DFT results

[DFT (r2SCAN)] orthorhombic yttrium scandium indium nitride (YSc2InN4) [Pmm2, no. 25], +2% (001) biaxial strain: hole effective mass (harmonic mean over directions) = 0.386 mₑ, E_strained − E_unstrained = 12.29 meV/atom, average in-plane stress (σxx + σyy)/2 (tensile > 0) = 7.896 GPa
[rSCAN] tetragonal NbAu intermetallic [P4/mmm, no. 123]: density of states within about 0.2 eV of the Fermi energy = 0.938 states/eV per atom, mean magnitude of the group velocity on the Fermi surface = 5.366 10⁵ m/s